Calculated properties

Formula & Space group & Method & Result & expt. \\
\hline
scandium orthoaluminate (ScAlO$_3$) & P6$_3$/mmc & DFT (r2SCAN) & density 3.85 g/cm³; energy above competing phases 24 meV/atom; cohesive energy 6.79 eV/atom & ScAlO3 (perovskite, Pnma): density 4.28 g/cm³ \\
indium monoiodide (InI) & Cmcm & optB86b-vdW & density 5.50 g/cm³; energy above competing phases -91 meV/atom & density 5.39 g/cm³ (orthorhombic, calculated from crystal structure) \\
Ti$_5$Sn$_4$ & P6$_3$/mcm & DFT (r2SCAN) & density 6.92 g/cm³; energy above competing phases 18 meV/atom; cohesive energy 4.43 eV/atom; states at Fermi level 0.47 per eV per atom & - \\
LuMnSi$_2$ & C2/m & DFT (r2SCAN) & density 7.14 g/cm³; energy above competing phases 88 meV/atom; cohesive energy 4.75 eV/atom; states at Fermi level 0.44 per eV per atom & - \\
As2Te2Se & R-3m & optB86b-vdW & density 6.05 g/cm³; energy above competing phases -16 meV/atom & - \\
NaLaTa$_2$O$_7$ & P4$_1$22 & DFT (r2SCAN) & density 7.21 g/cm³; energy above competing phases 25 meV/atom; cohesive energy 6.92 eV/atom & - \\
dysprosium orthogallate (DyGaO$_3$) & Ia$\bar{3}$ & DFT (r2SCAN) & density 7.62 g/cm³; energy above competing phases 29 meV/atom & - \\
layered lithium niobite & - & DFT (r2SCAN) & density 5.75 g/cm³; energy above competing phases -116 meV/atom; cohesive energy 6.03 eV/atom & - \\
Sc$_2$TaC$_2$N & P$\bar{3}$m1 & DFT (r2SCAN) & density 7.37 g/cm³; energy above competing phases 13 meV/atom; cohesive energy 7.27 eV/atom; states at Fermi level 0.11 per eV per atom & - \\
Na$_7$GdBe$_8$GaO$_4$(AsO$_4$)$_7$ & C2 & DFT (r2SCAN) & density 3.64 g/cm³; energy above competing phases 44 meV/atom; cohesive energy 4.94 eV/atom & - \\
Y7CuIr16O48 & P31m & DFT (r2SCAN) & density 8.50 g/cm³; energy above competing phases 88 meV/atom; cohesive energy 5.46 eV/atom & - \\
W2Fe3Si & P63/mmc & DFT (r2SCAN) & density 12.33 g/cm³; energy above competing phases -8 meV/atom; cohesive energy 5.92 eV/atom; states at Fermi level 0.51 per eV per atom & - \\
NaY7Si8 & Pmmn & DFT (r2SCAN) & density 4.12 g/cm³; energy above competing phases 9 meV/atom; cohesive energy 5.00 eV/atom; states at Fermi level 0.45 per eV per atom & - \\
Cs$_2$PdO$_2$ & I4/mmm & r2SCAN+rVV10 & density 5.04 g/cm³; energy above competing phases 99 meV/atom; cohesive energy 3.38 eV/atom & - \\
Sr$_5$GdCuMg$_5$O$_{12}$ & P2$_1$/m & DFT (r2SCAN) & density 5.15 g/cm³; energy above competing phases 127 meV/atom; cohesive energy 5.26 eV/atom & - \\
Re$_3$MnGa$_2$Al$_2$Si$_4$ & P4mm & DFT (r2SCAN) & density 9.63 g/cm³; energy above competing phases 42 meV/atom; cohesive energy 5.15 eV/atom & - \\